formula  case  functional  remark  segregation energy from the ninth atomic layer to the third atomic layer (negative if favourable) [eV]  segregation energy from the ninth atomic layer to the fifth atomic layer (negative if favourable) [eV]  segregation energy from the ninth atomic layer to the seventh atomic layer (negative if favourable) [eV]
pristine AlAs(001) c(4×4)β  neutral Zn atom on Al's site, 1.28 nm² surface cell  RPBE//r²SCAN+rVV10  r2SCAN+rVV10 missed its lab check; a carrier lies partly on the slab's underside; may include the trapping of the dopant's carrier  -0.37  -0.07  0.02